Simulation summary

Within r2SCAN with HSE06 band edges, Er3Si5 on GaSb(001) (remark: this method failed a lab check: a barrier's change between two contacts on one III–V crystal; this method failed a lab check: a barrier's change between two nitrides or other such compounds on Si or Ge; 4f levels left out) is found to have an n-type Schottky barrier of 0.133 eV and a p-type Schottky barrier of 0.404 eV. TiNb$_3$O$_6$(10$\bar{1}$1) deposited on CuAlSe$_2$(110) was studied in r2SCAN+rVV10, where its separation work equals 1.16 J m-2, its smallest cross-interface atomic separation equals 1.78 Å and its interfacial dipole shift equals -1.21 eV. Within r2SCAN+rVV10, Ta$_2$C(01$\bar{1}$1) deposited on Ni$_2$Si(100) is found to have a separation work of 3.99 J m-2, a smallest cross-interface atomic separation of 1.83 Å and a contact potential difference Φ(Ta$_2$C) − Φ(Ni$_2$Si) of -0.0156 eV. Within r2SCAN+rVV10 with HSE06 band edges, Sr$_2$ZnN$_2$(001) deposited on SrTiO$_3$(110), lattice match 2 is found to have a valence band offset (Sr$_2$ZnN$_2$ relative to SrTiO$_3$) of 2.80 eV and a conduction band offset (Sr$_2$ZnN$_2$ relative to SrTiO$_3$) of 1.09 eV. Within a dielectric-dependent hybrid with spin–orbit coupling, β-(Al$_{0.375}$Ga$_{0.625}$)$_2$O$_3$/β-Al$_{0.75}$In$_{0.25}$GaO$_3$ grown on β-Ga$_2$O$_3$($\bar{2}$01) (remark: this method failed a lab check: barrier for holes) is found to have a valence band offset (β-(Al0.375Ga0.625)2O3 relative to β-Al0.75In0.25GaO3) of -0.159 eV. LuMg(110) deposited on Ca$_2$Ga$_2$O$_5$(010) was studied in r2SCAN+rVV10 (remark: this method failed a lab check: work of separation), where its separation work equals 2.87 J m-2. Within r2SCAN+rVV10, Cr$_3$C$_2$(001) deposited on Ca$_3$V$_2$O$_8$(100) is found to have a smallest cross-interface atomic separation of 1.94 Å and an interfacial dipole shift of 1.49 eV. Within r2SCAN+rVV10, C2/m SrBi2O4(100) on Fd-3m Si(110) is found to have a separation work of 0.601 J m-2, a smallest cross-interface atomic separation of 1.65 Å and an interfacial dipole shift of -1.73 eV.